Formula  Symmetry  System  Method  Remark  Result  measured
CH2 on Se's site in free-standing monolayer 2H-WSe2  -  -  dielectric-dependent range-separated hybrid r2SCAN  such values missed their lab check  transition level above valence band (0/-1) 2.46 eV; transition level below conduction band (0/-1) 0.12 eV; transition level relative to the vacuum level (0/-1) -3.31 eV  -
Ga1 In1 O4 Zn1  P2/m  N_O, with its cations ordered, on the O site with 3 In + 1 Zn neighbours at a mean 2.12 Å, net spin 1 μB at charge +4 and 2 μB at charge +3, in a metastable form at charge +3  r²SCAN  it has rearranged away from the named sites; one charge is never the lowest (negative U); an unsure charge correction; this method missed its lab check  transition level above valence band (+4/+3) 1.42 eV; transition level below conduction band (+4/+3) 0.38 eV  -
ScAl7N8  Cm  interstitial Mo, an ordered alloy  DD-RSH-CAM  a lower state may be missing; less sure for a partly filled d or f shell; this method missed its lab check  transition level above valence band (+3/+2) 2.51 eV; transition level below conduction band (+3/+2) 3.50 eV; transition level above valence band (+2/+1) 3.31 eV; transition level below conduction band (+2/+1) 2.70 eV; transition level above valence band (+1/0) 4.72 eV; transition level below conduction band (+1/0) 1.29 eV  -
diamond-cubic Ge  Fd-3m  C_Ge-Va_Ge associate, net spin 0 μB at charge 0 and 1 μB at charge -1  HISS  the spin is unsure; may be a broken-symmetry spin state; this method missed its lab check  transition level above valence band (0/-1) 0.39 eV; transition level below conduction band (0/-1) 0.67 eV  -
zinc-blende AlAs  F-43m  Cr on Al's site  DD-RSH-CAM  less sure for a partly filled d or f shell; this method missed its lab check  transition level above valence band (+1/0) 0.23 eV; transition level below conduction band (+1/0) 2.01 eV; transition level above valence band (0/-1) 0.86 eV; transition level below conduction band (0/-1) 1.37 eV  -
Zn on Ga's site in free-standing monolayer GaTe  -  -  r2SCAN+rVV10  such values missed their lab check  transition level above valence band (+1/0) -0.13 eV; transition level below conduction band (+1/0) 1.98 eV; transition level relative to the vacuum level (+1/0) -5.67 eV; transition level above valence band (0/-1) 0.67 eV; transition level below conduction band (0/-1) 1.17 eV; transition level relative to the vacuum level (0/-1) -4.86 eV  -
monoclinic ZrO2  P21/c  Cr on Zr's site, net spin 3 μB at charge -1 and 4 μB at charge -2  DD-r2SCAN  -  transition level above valence band (-1/-2) 4.83 eV; transition level below conduction band (-1/-2) 1.18 eV  -
B adsorbed on free-standing single-layer 2H-MoS2  -  -  dielectric-dependent range-separated hybrid r2SCAN  the same atoms are lower as another defect; such values missed their lab check  transition level above valence band (+1/0) 1.39 eV; transition level below conduction band (+1/0) 1.37 eV; transition level relative to the vacuum level (+1/0) -5.27 eV; transition level above valence band (0/-1) 2.38 eV; transition level below conduction band (0/-1) 0.37 eV; transition level relative to the vacuum level (0/-1) -4.28 eV  -
hexagonal La2O3  P-3m1  interstitial N  DD-RSH-CAM  a lower state may be missing; r2SCAN misplaces the host's 4f levels; the host's gap may be too wide; this method missed its lab check  transition level above valence band (+3/+2) 1.84 eV; transition level below conduction band (+3/+2) 4.45 eV; transition level above valence band (+2/+1) 2.22 eV; transition level below conduction band (+2/+1) 4.06 eV  -
B-Nb2O5  -  As_i  r2SCAN with HSE06 band edges  a lower state may be missing; the host's gap is unsure  transition level above valence band (+3/-1) 3.52 eV; transition level below conduction band (+3/-1) 0.55 eV  -
sinoite (Si2ON2)  -  C_Si  G0W0 from r2SCAN + r2SCAN relaxation energies  an unsure finite-size correction; the host's gap may be too narrow; the carriers probably lie mostly on the host's atoms; not converged with the cell's size; not checked against measurements  transition level above valence band (0/-2) 5.91 eV  -
m-HfO2  -  Cu_i, net spin 1 μB at charge +2 and 0 μB at charge +1  DD-r2SCAN  -  transition level above valence band (+2/+1) 3.05 eV; transition level below conduction band (+2/+1) 3.53 eV  -
B20 RuSi  -  Br_Si  r2SCAN with HSE06 band edges  an unsure finite-size correction; spin-orbit coupling matters here, and is left out; a level near a band edge may be too shallow; may be too deep; only probably shallow; this method missed its lab check  transition level above valence band (+1/0) 0.65 eV; transition level below conduction band (+1/0) 0.09 eV  -
diamond (C)  -  Ni_C, net spin 2 μB at charge 0 and 3 μB at charge -1  HSE  the spin is unsure  transition level above valence band (0/-1) 2.56 eV; transition level below conduction band (0/-1) 2.74 eV  C (diamond, Fd-3m): defect level above the valence band 3 eV (for Ni, substitutional Ni, 0/- transition (acceptor), photo-EPR)
diamond cubic Si  -  Sc_Si, net spin 1 μB at charge 0 and 0 μB at charge -1  HSE  -  transition level above valence band (0/-1) 0.36 eV; transition level below conduction band (0/-1) 0.78 eV  -
zinc-blende InP  -  Si_P, net spin 1 μB at charge 0 and 0 μB at charge -1  HISS  this method missed its lab check  transition level above valence band (0/-1) 0.29 eV; transition level below conduction band (0/-1) 1.44 eV  InP (F-43m): defect level above the valence band 31 meV (for Si, acceptor, approximate, deduced from luminescence), defect level above the valence band 0.03 eV (for Si, acceptor)
vacancy of S beside a vacancy of S across the layer in free-standing monolayer GeS (puckered)  -  -  r2SCAN+rVV10+SOC  an unsure charge correction; such values missed their lab check  transition level above valence band (+2/+1) -0.74 eV; transition level below conduction band (+2/+1) 2.69 eV; transition level relative to the vacuum level (+2/+1) -6.07 eV; transition level above valence band (-1/-2) 2.05 eV; transition level below conduction band (-1/-2) -0.09 eV; transition level relative to the vacuum level (-1/-2) -3.29 eV  -
3C-GaP  -  Ti_Ga, in its lowest form at each charge  DD-r2SCAN  not checked against measurements  transition level above valence band (+1/0) 0.67 eV; pressure coefficient of the transition level's height above the valence band (+1/0) 2 meV/GPa; pressure coefficient of the transition level's depth below the conduction band (+1/0) -20 meV/GPa  GaP (F-43m): defect level above the valence band 1 eV (for Ti, donor, Ti3+/Ti4+, Ga site, capacitance spectroscopy)
Mo_W with adjacent adsorbed H in monolayer 2H-WS2 without substrate  -  -  dielectric-dependent range-separated hybrid r2SCAN  the same atoms are lower as another defect; such values missed their lab check  transition level above valence band (+1/0) 1.35 eV; transition level below conduction band (+1/0) 1.58 eV; transition level relative to the vacuum level (+1/0) -5.09 eV  -
an extra Na atom in amorphous SiO2 of ordinary density, built by bond switching  -  mean over cells' lowest sites  DD-PBE0 on r2SCAN geometries  not checked against measurements; the glass is a bond-switching model; charge or spin leaves the guest in some cells  transition level above valence band (+1/0) 9.08 eV  -
Ca1 F2  Fm-3m  Ta_i  DD-RSH-CAM  a lower state may be missing; spin-orbit coupling matters here, and is left out; less sure for a partly filled d or f shell; the host's gap may be too wide; this method missed its lab check  transition level above valence band (+4/+3) 6.75 eV; transition level below conduction band (+4/+3) 6.59 eV; transition level above valence band (+3/+2) 9.10 eV; transition level below conduction band (+3/+2) 4.24 eV; transition level above valence band (+2/+1) 10.11 eV; transition level below conduction band (+2/+1) 3.23 eV  -
cubic BAs  -  Na_B  DD-RSH-CAM  a charge may not be stable  transition level above valence band (-1/-2) 1.50 eV; transition level below conduction band (-1/-2) 0.30 eV  -
alpha-Al2O3  R-3c  Os_Al, net spin 2 μB at charge +3 and 3 μB at charge +2  HSE  -  transition level above valence band (+3/+2) 0.14 eV; transition level below conduction band (+3/+2) 7.97 eV  -
indium adatom on a single layer of InSe in vacuum, with no substrate  -  -  r2SCAN+rVV10  a shallow level, mostly set by the cell's size; depends on the cell's size; such values missed their lab check  transition level above valence band (+1/0) 1.71 eV; transition level below conduction band (+1/0) 0.36 eV; transition level relative to the vacuum level (+1/0) -4.55 eV  -
wurtzite CdSe  P63mc  interstitial O  HSE  a lower state may be missing; spin-orbit coupling matters here, and is left out; this method missed its lab check  transition level above valence band (+1/0) 0.27 eV; transition level below conduction band (+1/0) 1.32 eV  -
beta-Ga2O3  C2/m  Ge on Ga's site, on the 4i site with 4 O neighbours at a mean 1.85 Å  DD-RSH-CAM + a hydrogenic model with r2SCAN's band mass  the host's gap may be too wide; this method missed its lab check  transition level above valence band (+1/0) 5.71 eV; transition level below conduction band (+1/0) 0.03 eV  Ga2O3 (β, C2/m): defect level below the conduction band 30 meV (for Ge, shallow donor, temperature-dependent Hall effect)
Si substitutional at the Te site of freestanding single-layer 2H-MoTe2  -  -  dielectric-dependent range-separated hybrid r2SCAN  depends on the cell's size; a charge is only barely stable; such values missed their lab check  transition level above valence band (+1/0) 0.10 eV; transition level below conduction band (+1/0) 1.81 eV; transition level relative to the vacuum level (+1/0) -5.30 eV  -
Hf1 O4 Zr1  P2_1  B_O, an ordered alloy, on the 2a site with 2 Zr + 1 Hf + 1 O neighbours at a mean 2.21 Å  G0W0 from r2SCAN + r2SCAN relaxation energies  the host's gap may be too narrow; not converged with the cell's size; not checked against measurements  transition level above valence band (-1/-3) 4.77 eV  -
Os on Mo's site in free-standing monolayer 2H-MoSe2  -  -  r2SCAN+rVV10  such values missed their lab check  transition level above valence band (+2/+1) -0.10 eV; transition level below conduction band (+2/+1) 1.67 eV; transition level relative to the vacuum level (+2/+1) -5.68 eV; transition level above valence band (+1/0) 0.66 eV; transition level below conduction band (+1/0) 0.91 eV; transition level relative to the vacuum level (+1/0) -4.92 eV  -
zinc-blende GeSi  F-43m  Li_Si  DD-RSH-CAM  a charge may not be stable  transition level above valence band (+1/0) 0.07 eV; transition level below conduction band (+1/0) 0.94 eV  -
anatase TiO2  I4_1/amd  Pt_Ti  G0W0 from r2SCAN + r2SCAN relaxation energies  spin-orbit coupling matters here, and is left out; less sure for a partly filled d or f shell; a charge may not be stable; the host's gap is unsure; not converged with the cell's size; not checked against measurements  transition level above valence band (+1/0) 0.99 eV  -
α-GaN  -  Si_N, net spin 1 μB at charge 0 and 0 μB at charge -1  HISS  this method missed its lab check  transition level above valence band (0/-1) 2.10 eV; transition level below conduction band (0/-1) 1.96 eV  GaN (P63mc): defect level above the valence band 224 meV, or 0.224 eV (for Si, acceptor on N site, low concentration); GaN (wurtzite, P63mc): defect level above the valence band 0.19 eV (for Si, deep acceptor, N site)